Calculated properties

tetragonal Mo2Si (I4/mcm, tetragonal) by LDA → formation energy per atom -0.34 eV atom⁻¹